transition-state theory on rev-vdW-DF2//r2SCAN+rVV10 predicts that MoCl5 adsorbed on a full inhibitor layer of 1-octanethiol (bound by OctSH + OH* → C8H17S* + H2O; 4.5 per nm²) on amorphous Al2O3 surface with an OH density of 7.2 nm⁻² (1.11 nm² cell, gas at 10 Pa) (remark: not checked against measurements; one patch of a glass that a learned potential made; the slab has a lower form; with estimated vibrations) has a lg θ_eq for molecular adsorption at 400 °C, with no reactions considered of -10.2. transition-state theory on r2SCAN+rVV10 predicts that RuO4 adsorbed on a full inhibitor layer of 1-hexyne (bound by BuCCH → C6H9* + ½ H2; 6.1 per nm²), less one molecule per cell, on bare Cu(111) (1.48 nm² cell, gas at 10 Pa) (remark: not checked against measurements; the inhibitors move aside, over an unknown barrier; with estimated vibrations) has a lg θ_eq for molecular adsorption at 250 °C, with no reactions considered of 0.0. transition-state theory on optB88-vdW//r2SCAN+rVV10 gives pentakis(dimethylamido)tantalum adsorbed on a full inhibitor layer of acetic acid (bound by AcOH + OH* → C2H3O2* + H2O; 3.4 per nm²), less one molecule per cell, on amorphous SiO2 surface with an OH density of 4.1 nm⁻² (1.45 nm² cell, gas at 10 Pa) (remark: not checked against measurements; one patch of a glass that a learned potential made; the slab has a lower form; with estimated vibrations) a lg θ_eq for molecular adsorption at 250 °C, with no reactions considered of -5.8. transition-state theory on optB88-vdW//r2SCAN+rVV10 predicts that Mo(C6H6)2 adsorbed on a full inhibitor layer of aniline (bound by aniline → C6H6N* + ½ H2; 2.6 per nm²), less one molecule per cell, on clean (110) facet of Mo (1.54 nm² cell, gas at 10 Pa) (remark: not checked against measurements; a structure isn't fully relaxed; with estimated vibrations) has a lg θ_eq for molecular adsorption at 250 °C, with no reactions considered of -0.5. transition-state theory on rev-vdW-DF2//r2SCAN+rVV10 gives pyridine adsorbed on wurtzite CoO(0001) with 5.7 bridging OH per nm² (a model of native cobalt oxide) (1.40 nm² cell, gas at 10 Pa) (remark: not checked against measurements; includes a rearrangement of the surface; this method nearly closes the oxide's gap) a lg θ_eq for molecular adsorption at 250 °C, with no reactions considered of -3.2. transition-state theory on ωB97M-V//r2SCAN+rVV10 gives HfCl4 adsorbed on a full inhibitor layer of iodoethane (bound by EtI → C2H5* + I*; 1.7 per nm²), less one molecule per cell, on amorphous HfO2 surface with an OH density of 6.7 nm⁻² (1.19 nm² cell, gas at 10 Pa) (remark: not checked against measurements; one patch of a glass that a learned potential made; with estimated vibrations) a lg θ_eq for molecular adsorption at 250 °C, with no reactions considered of 0.0. transition-state theory on HSE06-D3(BJ)//r2SCAN+rVV10 predicts that RuO4 adsorbed on a full inhibitor layer of HCOOH (bound by HCOOH + NH2* → CHO2* + NH3; 4.3 per nm²) on amorphous Si3N4 with 4.3 NH2 and 4.3 NH per nm² (1.16 nm² cell, gas at 10 Pa) (remark: not checked against measurements; one patch of a glass that a learned potential made; the slab has a lower form; with estimated vibrations) has a lg θ_eq for molecular adsorption at 250 °C, with no reactions considered of -7.3. transition-state theory on optB88-vdW//r2SCAN+rVV10 predicts that (tert-butyl)phosphine adsorbed on Si(100)-(2×1), with one Cl on each dimer atom (1.18 nm² cell, gas at 10 Pa) (remark: not checked against measurements) has a lg θ_eq for molecular adsorption at 250 °C, with no reactions considered of -8.8. transition-state theory on optB88-vdW//r2SCAN+rVV10 gives H2 adsorbed on AlN(0001), with NH2 on three in four of the top Al atoms and NH3 on the rest, carrying the product of Mo(CO)6 → Mo(CO)5* + CO (1.00 nm² cell, gas at 10 Pa) (remark: not checked against measurements; the polar slab has an unscreened field) a lg θ_eq for molecular adsorption at 250 °C, with no reactions considered of -6.4. transition-state theory on rev-vdW-DF2//r2SCAN+rVV10 gives MoF6 adsorbed on a full inhibitor layer of bis(dimethylamino)dimethylsilane (bound by SiMe2(NMe2)2 → SiC4H12N* + C2H6N*; 1.3 per nm²), less one molecule per cell, on clean (110) facet of W (1.48 nm² cell, gas at 10 Pa) (remark: not checked against measurements; with estimated vibrations) a lg θ_eq for molecular adsorption at 400 °C, with no reactions considered of 0.0. transition-state theory on rev-vdW-DF2//r2SCAN+rVV10 gives MoO2Cl2 adsorbed on a full inhibitor layer of butanal (bound by butanal → C4H7O* + H*; 3.8 per nm²) on clean (001) surface of C54-TiSi2 (1.57 nm² cell, gas at 10 Pa) (remark: not checked against measurements; other bonds change too; the reference layer relaxed to a lower form; the slab has a lower form; with estimated vibrations) a lg θ_eq for molecular adsorption at 400 °C, with no reactions considered of -1.4. transition-state theory on optB88-vdW//r2SCAN+rVV10 predicts that tetrakis(dimethylamido)hafnium adsorbed on a full inhibitor layer of benzaldehyde (bound by benzaldehyde → C7H5O* + ½ H2; 2.5 per nm²) on clean (0001) facet of Ru (1.57 nm² cell, gas at 10 Pa) (remark: not checked against measurements; with estimated vibrations) has a lg θ_eq for molecular adsorption at 250 °C, with no reactions considered of -5.5.